First-principles data

Sr on Hf's site next to interstitial Li in monoclinic HfO2 (P21/c) (charge 0, spin 1/2, about C1 symmetry) was studied in r2SCAN on HSE06 geometries (remark: this charge is never the stable one), where its combined contribution of all hafnium atoms to the net spin magnetisation equals -0.03 electrons, its combined contribution of all lithium atoms to the net spin magnetisation equals 0.00 electrons, its combined contribution of all oxygen atoms to the net spin magnetisation equals 1.02 electrons and its combined contribution of all strontium atoms to the net spin magnetisation equals 0.01 electrons.